LaCuSi (P6_3/mmc, no. 194)
functional: r2SCAN meta-GGA
formation energy: -0.7 eV per atom

Co2(CN2)3 (C2/m, no. 12)
functional: r2SCAN+rVV10
formation energy: 0.2 eV per atom

NaAgCuF6 (C2/c, no. 15)
functional: r2SCAN meta-GGA
formation energy: -1.9 eV per atom

Rb7Fe2F11 (I4/mmm)
functional: r2SCAN+U
formation energy: -2.8 eV per atom

KMn5O10 (I4/m, no. 87)
functional: r2SCAN+U
formation energy: -2.0 eV per atom

LaAuGe (P-6m2, no. 187)
functional: r2SCAN meta-GGA
formation energy: -0.9 eV per atom

Ni4PdPt (P4/mmm, no. 123)
functional: r2SCAN meta-GGA
formation energy: 0.0 eV per atom

Zr5ZnSn3 (P63/mcm)
functional: GGA-PBE
formation energy: -0.6 eV per atom